Within r2SCAN+D3(BJ), InGa7Se7S (space group P3m1) (+3% biaxial strain in the (0001) plane) is found to have a volume of 25.7 Å^3/atom.

Within PET-OMat-S (machine-learned potential), Co<sub>3</sub>NiPt<sub>2</sub> (space group C2/m, no. 12) is found to have a volume of 12.7 Å^3/atom.